Computed values

gaseous BH2N(C(CH3)(NCH3))(CH3), 10 Pa in 100 Pa of N2; unimolecular rate theory on CCSD(T)//PBE0-D3(BJ) (remark: the same calculation in ωB97M-V missed its lab check on main-group rates; faster routes may be missing); log10 of an upper bound on the total one-step unimolecular decomposition rate in s⁻¹ (100 °C) -17.6; log10 of an upper bound on the total one-step unimolecular decomposition rate in s⁻¹ (200 °C) -10.1; log10 of an upper bound on the total one-step unimolecular decomposition rate in s⁻¹ (300 °C) -5.2; log10 of an upper bound on the total one-step unimolecular decomposition rate in s⁻¹ (400 °C) -1.7; temperature at which an upper bound on the total one-step unimolecular decomposition rate reaches 0.01 s⁻¹ 390 °C